DFT results

Compound & Symmetry & Case & Method & Result \\
\hline
Sc$_{4}$FeSeS$_{2}$ & P2/m & - & r2SCAN+rVV10 & volume 18.6 Å³/atom \\
MnFe$_{4}$Ni$_{3}$ & Pmm2 & - & MEAM (force field) & lowest optical phonon at the zone centre (negative if imaginary) 25.81 cm⁻¹ \\
PtAlO$_{4}$ & Cmmm & - & DFT-PBEsol & density of states within about 0.4 eV of the Fermi level 0.393 states/eV per atom; energy relative to the I41md order 14.35 meV/atom \\
BaScAuSe3 & P21/m & - & PBE0 & calculated band gap 1.60 eV \\
NbAsO$_{5}$ (niobium oxide arsenate) & P4/nmm & - & PET-MAD-S 1.6 (machine-learned potential) & shear modulus (Hill average) 53.80 GPa; Young's modulus (Hill average) 135.8 GPa; elastic constant C11 253.5 GPa; elastic constant C12 53.89 GPa; elastic constant C13 54.40 GPa; elastic constant C33 101.2 GPa \\
Ga6PAs5 & Cm & -2% biaxial strain in the (010) plane & DFT-r2SCAN & longest distance from P to its first shell of neighbours 2.365 Å; strain normal to the (010) plane 1.142 % \\
C$_{12}$H$_{4}$Sb$_{2}$Se$_{2}$ & P-1 & - & mTASK & calculated band gap 0.00 eV \\
Ag5Si & Amm2 & - & DFT-PBEsol & volume 16.3 Å³/atom \\